At the r2SCAN level, As-substituted Si3Ge (P-4m2, 3.12% of Ge atoms replaced, dopant density 3.8×10²⁰ cm⁻³) (chemically ordered alloy, ordered neutral dopants, lattice constants fixed at pristine r2SCAN values, dopant site symmetry -42m) (remark: not checked against measurements) shows an avg. NN bond length at the As atom of 2.434 Å, an As off-center displacement of 0.00 Å and a ⟨d_NN⟩ of the replaced atom in the pure host of 2.396 Å.